Simulation summary

Mg2H2O3, 2D sheet, strained +0.75% along both in-plane axes / DFT-PBE / E_vac − E_VBM: 3.9 eV
Au3Cu2Ag3 in P-4m2 / MACE-MPA-0 (machine-learned potential) / volume: 17 Å³/atom
ZrGe2SiO8 in P2/m, monoclinic / DFT-r2SCAN / formation energy: -2.4 eV per atom
Sn2Ge2Se3Te in P4/mmm, at 2 GPa / WC / theoretical band-gap energy: 0.0 eV
Na2BiSbO6 in R3, -1% biaxial strain in the (0001) plane / HSE06@PBE / theoretical band-gap energy: 3.1 eV
Pb3Si5 in Amm2, orthorhombic, same cell size and shape as Sn3Si5 / DFT-PBEsol / lowest q = 0 optical phonon frequency ν_opt (minus sign if imaginary): -39.42 cm-1
BiSbN2Cl2 in Cmmm, orthorhombic, pressure: 3 GPa / DFT-PBE / volume: 19 Å³/atom
Cs2Ba2Cl3Br3 in Pmm2, orthorhombic, same cell size and shape as Cs2Pb2Cl3Br3 / DFT-r2SCAN / theoretical band-gap energy: 4.9 eV